First-principles data

According to hybrid DFT (HSE06), the complex formed by boron incorporated on the carbon sublattice and a carbon monovacancy in 4H-SiC (in its lowest form at each charge) (remark: not checked against measurements) has a relaxation volume (charge +1, Fermi level at the valence band top) of 4.1 Å³, a relaxation volume (charge +1, Fermi level at the conduction band bottom) of 4.5 Å³, a slope of the formation energy with tensile biaxial strain in the (001) plane (charge +1, Fermi level at the valence band top) of -116 meV/%, a slope of the formation energy with tensile strain under uniaxial stress along [100] (charge +1, Fermi level at the valence band top, minimum over orientations) of -66 meV/% and a slope of the formation energy with tensile strain under uniaxial stress along [100] (charge +1, Fermi level at the valence band top, maximum over orientations) of -21 meV/%.

According to DFT (r2SCAN), silver in an interstitial position in baddeleyite-type HfO₂ (in its lowest form at each charge) (remark: not checked against measurements) has a relaxation volume (charge +1, Fermi level at the valence band top) of 11.5 Å³, a relaxation volume (charge +1, Fermi level at the conduction band bottom) of 12.4 Å³, a slope of the formation energy with tensile biaxial strain in the (001) plane (charge +1, Fermi level at the valence band top) of -168 meV/% and a slope of the formation energy with tensile strain under uniaxial stress along [100] (charge +1, Fermi level at the valence band top) of -51 meV/%.

According to hybrid DFT (HSE06), silver incorporated on the tin sublattice in rutile SnO₂ (in its lowest form at each charge) (remark: not checked against measurements) has a relaxation volume (charge 0) of -1.1 Å³.

At the DFT (r2SCAN) level, carbon in an interstitial position in cubic BN (in the lowest form on its migration path) (remark: a rival form or path lies close; not checked against measurements) shows a relaxation volume (charge 0) of 11.7 Å³.

According to hybrid DFT (HSE06), the complex formed by a copper monovacancy and hydrogen in an interstitial position in cuprite (Cu₂O) (in its lowest form at each charge) (remark: not checked against measurements) has a relaxation volume (charge 0) of -11.4 Å³, a slope of the formation energy with tensile biaxial strain in the (001) plane (charge 0) of 25 meV/%, a slope of the formation energy with tensile strain under uniaxial stress along [110] (charge 0, minimum over orientations) of 0 meV/% and a slope of the formation energy with tensile strain under uniaxial stress along [110] (charge 0, maximum over orientations) of 17 meV/%.

At the r2SCAN (VASP) level, Ir substituting for Al at the (111) coherent twin boundary in cubic Al (Fm-3m) shows a relaxation volume (far from the fault) of -6.6 Å³.

At the DFT (r2SCAN) level, gallium in an interstitial position in alpha-Al₂O₃ (R-3c) (in the lowest form on its migration path) (remark: a rival form or path lies close; not checked against measurements) shows a relaxation volume (charge +3, Fermi level at the valence band top) of 16.1 Å³ and a relaxation volume (charge +3, Fermi level at the conduction band bottom) of 40.0 Å³.

According to HSEsol, calcium incorporated on the gallium sublattice in wurtzite GaN (in its lowest form at each charge) (remark: not checked against measurements) has a relaxation volume (charge -1, Fermi level at the valence band top) of 10.8 Å³, a relaxation volume (charge -1, Fermi level at the conduction band bottom) of 4.9 Å³, a slope of the formation energy with tensile biaxial strain in the (001) plane (charge -1, Fermi level at the valence band top) of -221 meV/% and a slope of the formation energy with tensile strain under uniaxial stress along [100] (charge -1, Fermi level at the valence band top) of -74 meV/%.

According to DFT (r2SCAN), the complex formed by nitrogen incorporated on the oxygen sublattice and hydrogen in an interstitial position in m-ZrO₂ (in its lowest form at each charge) (remark: the pair may not be bound; not checked against measurements) has a relaxation volume (charge -2, Fermi level at the valence band top) of 7.8 Å³, a relaxation volume (charge -2, Fermi level at the conduction band bottom) of 7.5 Å³, a slope of the formation energy with tensile biaxial strain in the (001) plane (charge -2, Fermi level at the valence band top) of -155 meV/% and a slope of the formation energy with tensile strain under uniaxial stress along [100] (charge -2, Fermi level at the valence band top) of -140 meV/%.

According to DD-r2SCAN, a vacancy of O next to a vacancy of O in InGaZnO4 (P2/m) (with its cations ordered, in its lowest form at each charge) (remark: not checked against measurements) has a relaxation volume (charge +2, Fermi level at the valence band top) of 5.9 Å³, a relaxation volume (charge +2, Fermi level at the conduction band bottom) of 13.3 Å³, a slope of the formation energy with tensile biaxial strain in the (001) plane (charge +2, Fermi level at the valence band top) of 195 meV/% and a slope of the formation energy with tensile strain under uniaxial stress along [100] (charge +2, Fermi level at the valence band top) of -51 meV/%.

According to DFT (r2SCAN), a silicon interstitial in cubic RhSi (P2₁3) (Si-Si dumbbell on Si's site, lowest such form found) has a relaxation volume (128-site supercell) of 20.5 Å³.

At the DFT (r2SCAN) level, interstitial Hf in wurtzite ZnO (P63mc) (in the lowest form on its migration path) (remark: not checked against measurements) shows a relaxation volume (charge +4, Fermi level at the valence band top) of 31.2 Å³ and a relaxation volume (charge +4, Fermi level at the conduction band bottom) of 37.8 Å³.

According to DFT (r2SCAN), interstitial Pt in beta-Ga2O3 (C2/m) (in the lowest form on its migration path) (remark: a rival form or path lies close; not checked against measurements) has a relaxation volume (charge +2, Fermi level at the valence band top) of 18.6 Å³ and a relaxation volume (charge +2, Fermi level at the conduction band bottom) of 33.0 Å³.

At the hybrid DFT (HSE06) level, hafnium on a lattice site in Si-I (in its lowest form at each charge) shows a relaxation volume (charge 0) of 15.3 Å³, a slope of the formation energy with tensile biaxial strain in the (001) plane (charge 0) of -117 meV/% and a slope of the formation energy with tensile strain under uniaxial stress along [110] (charge 0) of -55 meV/%.

At the DFT (r2SCAN) level, the complex formed by oxygen incorporated on the nitrogen sublattice and zinc incorporated on the aluminum sublattice in 2H-AlN (in its lowest form at each charge) (remark: not checked against measurements) shows a relaxation volume (charge 0) of 2.6 Å³, a slope of the formation energy with tensile biaxial strain in the (001) plane (charge 0) of -49 meV/%, a slope of the formation energy with tensile strain under uniaxial stress along [100] (charge 0, minimum over orientations) of -21 meV/% and a slope of the formation energy with tensile strain under uniaxial stress along [100] (charge 0, maximum over orientations) of -11 meV/%.

According to DFT (PBEsol), Zn on Ti's site next to a vacancy of Ti in C54 TiSi2 (Fddd) (in the lowest form on its migration path) (remark: not checked against measurements) has a relaxation volume of -2.2 Å³.

According to DFT (r2SCAN), the bound F–vacancy pair, with the vacancy on the Al site, in tetragonal Ru₂Al₃ (I4/mmm) (the lowest of the inequivalent Al sites, F next to 4 Al and 1 Ru) (remark: rough, from a coarse k-mesh) has a relaxation volume of -1.7 Å³.

According to hybrid DFT (HSE06), the complex formed by nitrogen incorporated on the oxygen sublattice and hydrogen in an interstitial position in rock salt MgO (in its lowest form at each charge) (remark: not checked against measurements) has a relaxation volume (charge 0) of 5.3 Å³, a slope of the formation energy with tensile biaxial strain in the (001) plane (charge 0) of -75 meV/%, a slope of the formation energy with tensile strain under uniaxial stress along [110] (charge 0, minimum over orientations) of -54 meV/% and a slope of the formation energy with tensile strain under uniaxial stress along [110] (charge 0, maximum over orientations) of -17 meV/%.

According to DD-r2SCAN, magnesium incorporated on the silicon sublattice in α-quartz SiO₂ (P3₂21) (in its lowest form at each charge) (remark: not checked against measurements) has a relaxation volume (charge -2, Fermi level at the valence band top) of 15.0 Å³, a relaxation volume (charge -2, Fermi level at the conduction band bottom) of -26.3 Å³, a slope of the formation energy with tensile biaxial strain in the (001) plane (charge -2, Fermi level at the valence band top) of -79 meV/%, a slope of the formation energy with tensile strain under uniaxial stress along [100] (charge -2, Fermi level at the valence band top, minimum over orientations) of -51 meV/% and a slope of the formation energy with tensile strain under uniaxial stress along [100] (charge -2, Fermi level at the valence band top, maximum over orientations) of 1 meV/%.

According to hybrid DFT (HSE06), manganese incorporated on the hafnium sublattice in monoclinic HfZrO₄ (Pc) (an ordered alloy, in its lowest form at each charge) (remark: not checked against measurements) has a relaxation volume (charge 0) of -3.1 Å³.

At the hybrid DFT (HSE06) level, mercury incorporated on the silicon sublattice in beta-Si₃N₄ (in its lowest form at each charge) (remark: not checked against measurements) shows a relaxation volume (charge -2, Fermi level at the valence band top) of 17.4 Å³, a relaxation volume (charge -2, Fermi level at the conduction band bottom) of 12.9 Å³, a slope of the formation energy with tensile biaxial strain in the (001) plane (charge -2, Fermi level at the valence band top) of -396 meV/%, a slope of the formation energy with tensile strain under uniaxial stress along [100] (charge -2, Fermi level at the valence band top, minimum over orientations) of -156 meV/% and a slope of the formation energy with tensile strain under uniaxial stress along [100] (charge -2, Fermi level at the valence band top, maximum over orientations) of -39 meV/%.

At the DD-r2SCAN level, F on O's site in bixbyite In2O3 (Ia-3) (in its lowest form at each charge) (remark: not checked against measurements) shows a relaxation volume (charge +1, Fermi level at the valence band top) of 1.9 Å³, a relaxation volume (charge +1, Fermi level at the conduction band bottom) of 7.6 Å³, a slope of the formation energy with tensile biaxial strain in the (001) plane (charge +1, Fermi level at the valence band top, minimum over orientations) of -27 meV/%, a slope of the formation energy with tensile biaxial strain in the (001) plane (charge +1, Fermi level at the valence band top, maximum over orientations) of -16 meV/%, a slope of the formation energy with tensile strain under uniaxial stress along [110] (charge +1, Fermi level at the valence band top, minimum over orientations) of -18 meV/% and a slope of the formation energy with tensile strain under uniaxial stress along [110] (charge +1, Fermi level at the valence band top, maximum over orientations) of 2 meV/%.

At the DFT (r2SCAN) level, the bound vacancy–nitrogen pair in cubic Mo (Im-3m) (N next to 5 Mo) (remark: rough, from a coarse k-mesh) shows a relaxation volume of -3.4 Å³.

At the RPBE level, tin on a lattice site in cubic Nb (Im-3m) (remark: the same calculation in PBEsol missed its lab check) shows a relaxation volume of 3.2 Å³, a slope of the formation energy with tensile biaxial strain in the (110) plane of -17 meV/% and a slope of the formation energy with tensile strain under uniaxial stress along [100] of -10 meV/%.